First-principles data

HfZrO4 (Pc), La on Hf's site next to Ti on Hf's site, polar orthorhombic phase, Hf and Zr in alternate (001) planes, charge 0, spin 1/2, about C1 symmetry by DD-PBE0 on HSE06 geometries (remark: a lower, rearranged state exists) => net spin on all the Hf atoms -0.01 electrons, net spin on all the La atoms 0.01 electrons, net spin on all the O atoms 1.05 electrons, net spin on all the Ti atoms -0.03 electrons, net spin on all the Zr atoms -0.01 electrons
monoclinic HfO2, iridium incorporated on the hafnium sublattice, spin-1/2 center with charge -2 and roughly C1 symmetry by HSE06 hybrid DFT (remark: this charge is never the stable one) => net spin on all the Hf atoms 0.00 electrons, net spin on all the Ir atoms 0.83 electrons, net spin on all the O atoms 0.17 electrons